First-principles data

formula	symmetry	system	functional	calculated band-gap energy [eV]
RbKMoCl4Br2	C2	-2.4% uniaxial strain along [001]	HSE06 hybrid DFT	1.2
Cu$_2$LuO$_2$ScSe$_2$	P4mm	under an applied pressure of 10 GPa	HSE06 hybrid DFT	2.5